Computed values

alpha-niobium hemicarbide in Pnma, #62, Ta atom occupying a Nb lattice site (site 2 of 2), sublattice concentration 1/16
functional: MACE-MPA-0 (machine-learned potential)
substitution energy: -0.08 eV

Ca2RuIrSn4 in Amm2, #38, Sr atom occupying a Ca lattice site (next to 3 Ir and 10 Sn), sublattice concentration 1/8
functional: DFT (PBEsol)
substitution energy: 0.19 eV

NaMgIrH6 in F-43m, #216, Sn atom occupying an Ir lattice site, sublattice concentration 1/4
functional: hybrid DFT (HSE06)
substitution energy: 7.15 eV

keithconnite (Pd20Te7), Mn atom occupying a Pd lattice site (site 3 of 4), sublattice concentration 1/20
functional: vdW-DF-cx
remark: doubtful: it includes the strain energy of another functional's geometry
substitution energy: 0.49 eV

In4Al3Sb7 in Imm2, #44, Pb atom occupying an In lattice site (site 2 of 2), sublattice concentration 1/8
functional: DFT-LDA
substitution energy: 0.90 eV

CaV2O5 in Pmmn, #59, S atom occupying an O lattice site (next to 1 V), sublattice concentration 1/20
functional: DFT (PBEsol)
remark: not the ground state
substitution energy: 3.06 eV

Hf3Rh2CuGaAl2 in Cm, #8, Zn atom occupying an Al lattice site, sublattice concentration 1/6
functional: hybrid DFT (HSE06)
remark: doubtful: it includes the strain energy of another functional's geometry
substitution energy: 0.58 eV

LaPtGe2 in P2_1/m, #11, Al atom occupying a Ge lattice site (3-fold site), sublattice concentration 1/16
functional: hybrid DFT (HSE06)
remark: doubtful: it includes the strain energy of another functional's geometry
substitution energy: 0.14 eV

LaCo3CuC in P6/mmm, #191, P atom occupying a C lattice site, sublattice concentration 1/6
functional: optB88-vdW
remark: doubtful: it includes the strain energy of another functional's geometry
substitution energy: -0.88 eV

Hf2Ti3N4 in P-3m1, #164, C atom occupying a N lattice site (site 2 of 2), sublattice concentration 1/16
functional: hybrid DFT (HSE06)
substitution energy: 1.22 eV

Rb2InBiBr6 in R3, #146, Ba atom occupying a Rb lattice site (site 1 of 2), sublattice concentration 1/6
functional: DFT (PBEsol)
substitution energy: -0.50 eV

MgLa2Ir4Si3 in C222, #21, Au atom occupying an Ir lattice site (site 2 of 3), sublattice concentration 1/12
functional: hybrid DFT (HSE06)
remark: doubtful: it includes the strain energy of another functional's geometry
substitution energy: 2.00 eV

BaMgAsH in P3m1, #156, Se atom occupying an As lattice site, sublattice concentration 1/9
functional: DFT (r2SCAN)
substitution energy: 0.13 eV

Sr3Ta4O12 in Im-3, #204, Ca atom occupying a Sr lattice site, sublattice concentration 1/6
functional: r2SCAN+SOC
remark: doubtful: it includes the strain energy of another functional's geometry
substitution energy: 0.43 eV

titanium trisulphide in P2_1/m, #11, Fe atom occupying a Ti lattice site, sublattice concentration 1/8
functional: rVV10
substitution energy: 4.07 eV

Ir3Sn7 in Im-3m, Fe substituting for Ir, 1 in 12
functional: SevenNet-0 (machine-learned potential)
substitution energy: 0.88 eV

magnesium boronitride in P4/mmm, #123, Li atom occupying a Mg lattice site (4-fold site), sublattice concentration 1/24
functional: DFT (PBEsol)
substitution energy: 1.50 eV

InAl3B2As6 in P1, #1, Ge atom occupying a B lattice site (site 1 of 2), sublattice concentration 1/4
functional: PET-OMat-S (machine-learned potential)
substitution energy: -1.31 eV

WNi6Ga in P4/mmm, #123, Si atom occupying a Ga lattice site, sublattice concentration 1/4
functional: DFT (PBEsol)
substitution energy: -0.27 eV

Ti6Al7 in R-3m, #166, Ge atom occupying an Al lattice site (6-fold site), sublattice concentration 1/28
functional: DFT (r2SCAN)
substitution energy: 0.32 eV

Nb5Te4 in I4/m, #87, Y atom occupying a Nb lattice site (7-fold site), sublattice concentration 1/15
functional: DFT (PBEsol)
substitution energy: -1.04 eV

Sc2Pt5Ge in Pbam, #55, Zr atom occupying a Sc lattice site, sublattice concentration 1/8
functional: DFT (PBEsol)
substitution energy: 0.66 eV

RbKAuBi in Ama2, Sn substituting for Bi, 1 in 8
functional: PET-OMat-S (machine-learned potential)
substitution energy: 0.54 eV

barium hydride nitride in P-3m1, #164, As atom occupying a N lattice site, sublattice concentration 1/9
functional: SG4
substitution energy: 0.10 eV